{"formula": "LaFe4Al8", "sg": "I4/mmm", "xc": "PBE", "lattice parameter a [Å]": 8.841, "c-axis length [Å]": 5.042, "experiment": "a = 8.82 Å (ThMn12 type, X-ray diffraction)"}